DFT results

HSE06 predicts that Ag on B's site in h-BN (P63/mmc) (remark: this charge state isn't settled) has a distance from the Ag atom to its nearest neighbour, N (charge -2) of 2.14 Å and a displacement of the Ag atom from the lattice site (charge -2) of 1.09 Å. DD-RSH-CAM gives a silver-on-aluminum substitution (AgAl) in InAl7N8 (Cm) (ordered compound, not a random alloy, Wyckoff site 2a, 4 × N at d_avg = 1.91 Å) (remark: this charge state isn't settled) a distance from the Ag atom to its nearest neighbour, N (charge -1) of 2.17 Å, a displacement of the Ag atom from the lattice site (charge -1) of 0.01 Å, a distance from the Ag atom to its nearest neighbour, N (charge -2) of 2.27 Å and a displacement of the Ag atom from the lattice site (charge -2) of 0.11 Å. DD-RSH-CAM gives a silver-on-scandium substitution (AgSc) in ScAl7N8 (Cm) (ordered alloy) a distance from the Ag atom to its nearest neighbour, N (charge +4) of 2.12 Å, a displacement of the Ag atom from the lattice site (charge +4) of 0.78 Å, a distance from the Ag atom to its nearest neighbour, N (charge +1) of 2.13 Å, a displacement of the Ag atom from the lattice site (charge +1) of 0.04 Å, a distance from the Ag atom to its nearest neighbour, N (charge 0) of 2.12 Å and a displacement of the Ag atom from the lattice site (charge 0) of 0.08 Å.